Computed values

According to r2SCAN, Mo4Ir5Ge in P21/m has an E_form of -0.3 eV/atom.

According to r²SCAN+rVV10, CdFe2S4 in P-3m1 has a bulk modulus K of 43 GPa.

At the r²SCAN+U+rVV10 level, Bi2Co2O5 in I-4 shows an atomic volume of 15 Å³ per atom.

At the r²SCAN+rVV10 level, CoGa2VTe6 in P3m1 shows a density ρ of 6.35 g cm⁻³, a formation energy with respect to competing phases of 78 meV atom⁻¹, a cohesive energy of the solid of 3.41 eV/atom and a D(EF) of 0.35 per eV per atom.